First-principles data

r2SCAN ΔSCF on r2SCAN+rVV10 geometries run on hydroxylated (-111) surface of monoclinic ZrO2 with 4.5 bridging OH groups per nm², surface Zr atom (bonded to 6 O, and to Cl of the adsorbate; 1.6 Å below the adsorbate-free surface's top heavy atom) beside reacted Cl2 (split into Cl (on Zr) and ClHO (with OH from the slab, on Zr)), coverage 0.75 per nm² (remark: its lab check passed, but had no case like this; its calibration, in a metal, may not carry over; other products may be lower; less sure for a transition metal in a compound) finished: core-level Zr 3d5/2 binding energy (from the vacuum level of the adsorbate-free surface, calibrated to one measured line) = 185.81 eV
HSE06 ΔSCF on r2SCAN+rVV10 geometries run on α-cristobalite SiO2(101) surface with 4.9 single silanol groups per nm², Zr atom (in Cl3Zr; bonded to 3 Cl, and to 2 O of the surface) of the adsorbed product of the step O-SiMe3* + ZrCl4 → O-ZrCl3* + SiMe3Cl (earlier: SiMe3(NMe2) binds at O-H and loses NMe2 as HNMe2), coverage 0.61 per nm² (remark: its lab check passed, but had no case like this; its calibration, in a metal, may not carry over; the product may have lower forms; less sure for a transition metal in a compound) finished: core-level Zr 3d5/2 binding energy (from the vacuum level of the adsorbate-free surface, calibrated to one measured line) = 188.50 eV